Simulation summary

Compound  Case  Theory  Remark  Result
CHC adsorbed on Si-terminated PtSi(011) (axes b < a < c)  -  rev-vdW-DF2  -  shortest bond from adsorbate C to surface Si 1.81 Å; C-C bond length within the adsorbate 1.22 Å; C-H bond length within the adsorbate 1.07 Å
cyclo[CH2CH2CHCHCH] adsorbed on Mo/Si-terminated tetragonal MoSi2(110)  -  rev-vdW-DF2  -  shortest bond from adsorbate C to surface Si 1.96 Å; shortest bond from adsorbate C to surface Mo 2.21 Å; shortest bond from adsorbate H to surface Mo 2.17 Å; longest C-C bond length within the adsorbate 1.55 Å; C-H bond length within the adsorbate 1.14 Å
adsorbed CH2OH on the Si termination of C49-TiSi2(021) (indexed with a < c < b)  -  rev-vdW-DF2  -  shortest bond from adsorbate C to surface Si 1.92 Å; shortest bond from adsorbate O to surface Ti 2.23 Å; C-H bond length within the adsorbate 1.10 Å; C-O bond length within the adsorbate 1.46 Å; O-H bond length within the adsorbate 0.98 Å
C2H4 adsorbed on Si-terminated NiSi2(111)  -  rev-vdW-DF2  -  shortest bond from adsorbate C to surface Si 1.95 Å; C-H bond length within the adsorbate 1.10 Å; C-C bond length within the adsorbate 1.57 Å
cyclo[CH(SiCl3)CHCHCHCH]/TaSi2(10-12) adsorption system (Si-terminated surface)  -  rev-vdW-DF2  -  shortest bond from adsorbate C to surface Si 1.93 Å; shortest bond from adsorbate C to surface Ta 2.54 Å; Cl-Si bond length within the adsorbate 2.05 Å; Si-C bond length within the adsorbate 1.86 Å; longest C-C bond length within the adsorbate 1.56 Å
CO on the Co/Si-terminated CoSi(100) surface at an initial Si adatom coverage of 15.4 nm⁻²  surface cell area 1.17 nm²  rev-vdW-DF2  -  shortest bond from adsorbate C to surface Si 1.95 Å; C-O bond length within the adsorbate 1.20 Å
CH3NCH adsorbed on the Si-terminated TiSi(210) surface (b < c < a)  -  rev-vdW-DF2  -  shortest bond from adsorbate C to surface Si 1.85 Å; shortest bond from adsorbate C to surface Ti 2.23 Å; shortest bond from adsorbate N to surface Ti 2.11 Å; C-H bond length within the adsorbate 1.10 Å; longest C-N bond length within the adsorbate 1.47 Å
cyclo[C(CH3)CH2CH2CH2CH] adsorbed on Si-terminated ZrSi2(021) (axes c < a < b)  -  rev-vdW-DF2  -  shortest bond from adsorbate C to surface Si 1.97 Å; longest C-C bond length within the adsorbate 1.59 Å
c-CH2CH2CH2CH2CH on CoSi2(110) with mixed Co/Si termination  -  rev-vdW-DF2  -  shortest bond from adsorbate C to surface Si 1.95 Å; longest C-C bond length within the adsorbate 1.55 Å
CHC(ads) on NiSi(111) with Ni/Si termination  -  rev-vdW-DF2  -  shortest bond from adsorbate C to surface Si 1.87 Å; shortest bond from adsorbate C to surface Ni 2.08 Å; C-C bond length within the adsorbate 1.41 Å; C-H bond length within the adsorbate 1.10 Å
C2 adsorbed on Si-terminated Mo3Si(110)  -  rev-vdW-DF2  -  shortest bond from adsorbate C to surface Si 1.81 Å; shortest bond from adsorbate C to surface Mo 2.19 Å; C-C bond length within the adsorbate 1.34 Å
CH2CH on the silicon-terminated IrSi(011) surface, Miller index referred to axes b < a < c  -  rev-vdW-DF2  -  shortest bond from adsorbate C to surface Si 1.86 Å; shortest bond from adsorbate C to surface Ir 2.21 Å; C-H bond length within the adsorbate 1.10 Å; C-C bond length within the adsorbate 1.53 Å
C2H2 adsorbed on Si-terminated HfSi(210) (axes b < c < a)  -  rev-vdW-DF2  -  shortest bond from adsorbate C to surface Si 1.94 Å; shortest bond from adsorbate C to surface Hf 2.32 Å; C-H bond length within the adsorbate 1.10 Å; C-C bond length within the adsorbate 1.45 Å
CCHCHCHC adsorbed on Ru/Si-terminated CsCl-type RuSi(110)  -  rev-vdW-DF2  -  shortest bond from adsorbate C to surface Si 1.84 Å; shortest bond from adsorbate C to surface Ru 2.08 Å; longest C-C bond length within the adsorbate 1.47 Å; longest C-H bond length within the adsorbate 1.10 Å
CH2C(C)CHCHC on the Sc/Si-terminated ScSi(010) surface (c < a < b setting)  -  rev-vdW-DF2  -  shortest bond from adsorbate C to surface Si 1.96 Å; shortest bond from adsorbate C to surface Sc 2.12 Å; longest C-C bond length within the adsorbate 1.47 Å
W(CH2)(CH3)5 adsorbed on Si-terminated t-WSi2(112)  -  rev-vdW-DF2  some starts fell apart, so it may be short-lived  shortest bond from adsorbate C to surface Si 1.89 Å; longest W-C bond length within the adsorbate 2.19 Å